1. BiNbI8 (C2/m): DFT (PBE) (remark: doubtful: the gap is so narrow that the bands may be inverted) mean electron mass 0.51 m_e